Calculated properties

SrTiO3 (strontium titanate) [P21/m, No. 11] by HSE12 → calculated bandgap energy 6.29 eV [experiment: SrTiO3 (cubic perovskite, Pm-3m): band gap 3.2 eV]